Calculated properties

Crystal	Symmetry	Functional	Sizes of spin moments (with spin-orbit coupling, N) [μB]	Net spin moment (with spin-orbit coupling) [μB per formula unit]
Ba4Bi2N	I4/mmm	r2SCAN+rVV10	0.56	0.58